First-principles data

| Formula | Symmetry | Case | Theory | Calculated energy gap [eV] | measured |
|---|---|---|---|---|---|
| GaN | - | - | PBE0@PBE | 3.57 | band gap = 3.39 eV (wurtzite, 298 K) |
| PTaBr8 | P2/m | - | HSE06@PBE | 1.01 | - |
| ordered AlP0.5As0.5 | Pm | - | HSE06@PBE | 2.01 | - |
| ScTaO4 | Cmmm | - | GW (G0W0@PBE) | 4.09 | - |
| ordered HgS0.5Se0.5 | R-3m | with the lattice vectors of Pb2SSe | revPBE | 0.00 | - |
| K2S | Fm-3m | - | HSE06 | 3.31 | - |
| tetragonal PbTiO3 | - | ε_biax = +2% in the (001) plane, all other strains zero | PBE+U | 2.51 | - |
| SbTe3 | R3m | - | PBEsol | 0.00 | - |